DFT results

compound  symmetry  theory  remark  result
MoGa2NiO6  C2/c, No. 15  r2SCAN+U  -  C46 14.9 GPa
Mo2OF8  C2/m  r2SCAN+U+rVV10  elastically unstable  C46 5.7 GPa
W2CuSmO8  P-1, No. 2  DFT (r2SCAN)  -  C44 47.7 GPa; C55 44.1 GPa; C66 41.6 GPa; C14 10.0 GPa; C15 18.1 GPa; C16 17.0 GPa
RuGdO3  Pnma, No. 62  DFT (r2SCAN)  -  C11 364 GPa; C12 166 GPa; C13 186 GPa; C22 320 GPa; C23 123 GPa; C33 248 GPa